DFT results

At the r2SCAN level, BaCaIrH5 (C2/m) shows a formation energy from the elements of -0.67 eV/atom.
According to r2SCAN, LiV4O5 (Immm) has a volume of 9.3 A^3/atom.
At the HSE06 level, cubic O3ReSr (Pm-3m) shows a volume of 12.5 A^3/atom.
At the r2SCAN level, rhombohedral MnO3V (R-3) shows a total magnetic moment per atom of 0.00 μ_B/atom.
According to r²SCAN+U+rVV10, epsilon-FeHO2 has a total magnetic moment per atom of 0.00 μ_B/atom.
According to r²SCAN+U, orthorhombic CrO3Sb (Pnma) has a calculated density of 6.46 g cm⁻³.
At the r2SCAN level, hexagonal Al3BC3 (P63/m) shows a total magnetic moment per atom of 0.00 μ_B/atom.
According to r2SCAN, tetragonal LiNi4O5 (I4/m) has a computed band gap Eg of 0.00 eV.
According to r²SCAN+rVV10, rhombohedral Ag2I6Tc (R-3) has a computed band gap Eg of 0.77 eV.
At the PBE level, NaB2 (P6/mmm) shows a formation energy from the elements of 0.31 eV/atom.
According to r²SCAN+rVV10, cubic Br3CsTl (Fm-3m) has a formation energy from the elements of -1.28 eV/atom.
At the r2SCAN level, Li2RuSbO6 (R-3) shows a volume of 11.0 A^3/atom.
According to r²SCAN+U, monoclinic AuF3Fe2 (C2) has a maximal altermagnetic spin-splitting energy of 0.70 eV, an average AM spin splitting of 0.212 eV and an E(lowest non-altermagnetic order) − E(lowest altermagnetic order) of 0.0 meV per magnetic atom.
In experiments on F5V2 (phase not stated), the Curie-Weiss temperature is -78 K (magnetic susceptibility). At the r²SCAN+U fit to orders level, monoclinic F5V2 (C2/c) shows a width of the magnon spectrum from mapping the energies of magnetic orders onto a spin model of 46 meV, a Weiss constant from a fit to ordered spin states of 104 K and a spin-wave stiffness constant from a fit to the energies of magnetic configurations of 26 meV Å².
At the r2SCAN level, orthorhombic O3RbV (Pbcm) shows a total magnetic moment per atom of 0.00 μ_B/atom.
According to PBE, orthorhombic Ce2Si3 (Cmcm) has a formation energy from the elements of -0.67 eV/atom.